First-principles data

Calculations on the reaction O-H* + MoCl5 → O-MoCl4* + HCl at a full inhibitor layer of aniline (bound by aniline + OH* → C6H6N* + H2O; 4.2 per nm²) on amorphous HfO₂ surface bearing 6.7 OH groups per nm² (supercell area 1.19 nm², p_gas = 10 Pa) with transition-state theory on optB88-vdW//r2SCAN+rVV10 (remark: not checked against measurements; one patch of a glass that a learned potential made; the adsorbed precursor is ionized, so this holds only at about one per cell; with estimated vibrations) yield a base-10 logarithm of the unimolecular rate constant from the adsorbed state in s⁻¹ at 400 °C of -9.1. With LAK on r2SCAN geometries, we obtain for a Ga atom (bonded to 4 O; 3.03 Å from the defect) at an O vacancy holding one H (charge -1; as H on metal; the missing O was bonded to 2 In and 1 Ga; nearest metals Ga at 1.8 Å, In at 1.8 Å, In at 2.0 Å, Ga at 3.2 Å and Ga at 3.2 Å) in a-In–Ga–Zn–O with cation ratio In:Ga:Zn = 1:3:2 (remark: such values missed their lab check; a learned potential made the glass; it may ionize in a larger cell; metals trap two of the electrons, and in HSE06 such forms are almost never as stable as charge +1) a ⁷¹Ga C_Q of 12.5 MHz. With HSE06 (partly with r2SCAN force constants) + T-matrix and Boltzmann transport, we obtain for a P-for-In substitution in wurtzite InN (P6₃mc) (net charge +2 per defect, number density 1 x 10^20/cm^3, scattering by free charge carriers excluded) (remark: the same calculation in r2SCAN missed its lab check on dopants that give free carriers; the defect's scattering is probably a little low) an average phonon-defect scattering rate at 0.5 THz of 0.014 ns⁻¹, an average phonon-defect scattering rate at 1 THz of 0.23 ns⁻¹, an average phonon-defect scattering rate at 1.5 THz of 1.4 ns⁻¹, an average phonon-defect scattering rate at 2 THz of 6.1 ns⁻¹, an average phonon-defect scattering rate at 3 THz of 64 ns⁻¹ and an average phonon-defect scattering rate at 4 THz of 86 ns⁻¹. Calculations on Co(C₂H₅)Cl(ads) → Co(C₂H₄)Cl(ads) + H(ads) on CoAl(110) with mixed Al/Co termination with harmonic transition-state theory on RPBE//rev-vdW-DF2 (remark: the program warned about an electronic state; the barrier may be too low, as DFT didn't follow the whole path) yield a log10 of the forward rate constant in s⁻¹ at 200 °C of 3.6, a log10 of the forward rate constant in s⁻¹ at 300 °C of 4.9, a log10 of the forward rate constant in s⁻¹ at 400 °C of 5.9 and a log10 of the reverse rate coefficient in s⁻¹ per surface site at 300 °C, for unit coverages of the reacting species of 6.3. With r2SCAN+rVV10, we obtain for a top Sn atom (originally bonded to 6 F) carrying 1 HCOO (the surface has 1 F fewer) on SnF₄(001) (1.65 nm² surface cell) a Bader charge q of the tin atom of 2.77 e, a sum of the Bader charges of the ligands of -0.54 e, an outward displacement of the Sn atom of 0.08 angstrom, a shortest tin–surface bond length of 2.06 angstrom and a number of surface bonds retained by the Sn atom of 4. With DD-r2SCAN, we obtain for Ni on Ga's site in beta-Ga2O3 (C2/m) (on the Ga site with 6 O neighbours at a mean 2.00 Å, net spin 0 μB at charge +1 and 1 μB at charge 0) (remark: a lower electronic state was found; the host also self-traps holes; such values missed their lab check) a vertical emission energy for radiative hole capture at charge state 0 of 0.21 eV and a vertical excitation energy from the VBM to the defect level, initial charge state +1 of 2.43 eV. Calculations on the gas-phase ion-pair formation e⁻ + TeBr4 → TeBr3⁺ + Br⁻ + e⁻ with r2SCAN-D4//ωB97X-D3(BJ) (remark: not checked against measurements) yield a thermochemical threshold at 0 K of 6.22 eV. With B2GP-PLYP-D3(BJ)//ωB97X-D3(BJ), we obtain for electron attachment to an isolated SnH(NH₂)₂ molecule with dissociation into neutral SnH(NH₂) and the NH₂⁻ anion (remark: not checked against measurements) a thermochemical threshold at 0 K of 0.87 eV. With r2SCAN-D4//ωB97X-D3(BJ), we obtain for gaseous Zr(NMe2)(OH)2 (name: (dimethylamido)dihydroxozirconium) (remark: not checked against measurements; more diffuse functions might bind the anion more) an electron affinity (adiabatic) of 0.12 eV and a vertical electron detachment energy of the anion of 0.11 eV. Calculations on adsorbed CH₃CH₂CH₂C on Al/Rh-terminated RhAl(110) with r2SCAN+rVV10//rev-vdW-DF2 (remark: the same calculation in rev-vdW-DF2 missed its lab check) yield a formation energy with CH₄(g) and H₂(g) as reference states of 3.64 eV. With r2SCAN+rVV10 on rescaled rev-vdW-DF2 geometries, we obtain for Nb(110) with one top-layer Nb atom replaced by Zn (remark: the same calculation in rev-vdW-DF2 missed its lab check on pure metals) a ΔE_sub (Zn from Zn(s), Nb to Nb(s)) of -0.48 eV and an energy change on moving the impurity to this site from an equivalent site 4.6 Å below the surface of -0.43 eV. With r2SCAN+rVV10 with HSE06 band edges, we obtain for interstitial Ni in 2H-MoSe2 (P63/mmc) (with the pure elements as reservoirs) (remark: a lower state may be missing; not checked against measurements) a formation energy (EF = Eg/2) of 0.87 eV and a thermodynamically stable charge state at EF = E_VBM + Eg/2 of 0.00 e.